{"compound": "α-PbO2-type magnesium difluoride(010) surface", "system": "8.3 Å film", "method": "DFT (r2SCAN)", "surface formation energy [J/m2]": 0.90}
{"compound": "Co2PdNi2", "system": "(10-11) film, about 9 Å thick (on the ordered crystal's own axes), with Ru for the outermost Pd", "method": "DFT-PBEsol", "net magnetization [μB per atom]": 1.07}
{"compound": "tetragonal nickel tantalate", "space_group": "P42/mnm, no. 136", "method": "PBEsol+DMFT", "highest long-lived on-site d-electron moment in the paramagnetic (PM) phase [μB]": 1.865, "largest unscreened (instantaneous) d-shell local moment [μB]": 1.905}
{"compound": "orthorhombic Pb7Se4Te3", "space_group": "Immm, no. 71", "system": "neutral missing Se atom (VSe) (site 1 of 2), 28-atom cell, from the pure elements", "method": "PET-MAD-S 1.6 (machine-learned potential)", "E_f [eV]": 2.76}
{"compound": "tetragonal Fe4Pt3Ni7", "space_group": "P4/mmm, no. 123", "method": "DFT-PBEsol", "elastic tensor component C13 [GPa]": 182.8, "elastic tensor component C33 [GPa]": 295.5, "elastic tensor component C44 [GPa]": 125.5, "max. atomic spin moment ms [μB]": 2.715, "polycrystalline Poisson's ratio ν (Hill average)": 0.312}
{"compound": "hexagonal HfTe", "space_group": "P-6m2, no. 187", "method": "HSEsol", "calculated energy gap [eV]": 0.00}
{"compound": "tetragonal HfAlC2", "space_group": "P4/mmm, no. 123", "method": "PBEsol+SOC", "density of states within about 0.4 eV of the Fermi energy [states/eV per atom]": 0.516}
{"compound": "SrH4O2I2", "space_group": "C2/m", "method": "PBEsol0", "calculated width of the largest electronic gap close to EF [eV]": 5.924, "calculated ε(lowest unoccupied) − ε(highest occupied) [eV]": 5.924}
{"compound": "Y4Ru3Ni", "system": "(100)-oriented film, about 7 Å thick ({110} on the underlying cubic axes)", "method": "hybrid DFT (HSE06)", "work function φ [eV]": 3.72}
{"compound": "Cs2TeCl4I2", "space_group": "I4/mmm", "system": "(101) surface, 12.5 Å film", "method": "DFT-PBEsol", "surface formation energy [J/m2]": 0.05}
{"compound": "orthorhombic HfPtGe(001) surface", "space_group": "Pnma, no. 62", "system": "19.1 Å film", "method": "hybrid DFT (HSE06)", "work function φ [eV]": 4.22}
{"compound": "2H-tungsten(IV) selenide", "space_group": "P63/mmc, no. 194", "system": "substitutional Cr impurity at the W site (CrW), 1 in 8", "method": "hybrid DFT (HSE06)", "remark": "doubtful: it includes the strain energy of another functional's geometry", "energy of substitution [eV]": 1.69}
{"compound": "tetragonal FeNi4Zn3", "space_group": "P4/mmm, no. 123", "method": "DFT-PBEsol", "length of lattice vector a [Å]": 2.597, "cell length c [Å]": 13.40}
{"compound": "rhombohedral Ta3C2", "space_group": "R-3c, no. 167", "method": "DFT-PBEsol", "density of states within about 0.2 eV of the Fermi energy [states/eV per atom]": 0.474}
{"compound": "orthorhombic Ra2MgSb2", "space_group": "Ibam, no. 72", "system": "substitutional Sn impurity at the Sb site (SnSb), 1 in 12", "method": "hybrid DFT (HSE06)", "calculated width of the largest electronic gap close to EF [eV]": 0.517, "calculated ε(lowest unoccupied) − ε(highest occupied) [eV]": 0.517, "net spin magnetic moment per cell [μB]": 1, "max. atomic spin moment ms [μB]": 0.281}
{"compound": "orthorhombic HfCoSi2(100) surface", "space_group": "Cmcm, no. 63", "system": "9.3 Å film", "method": "DFT-PBEsol", "surface formation energy [J/m2]": 2.11}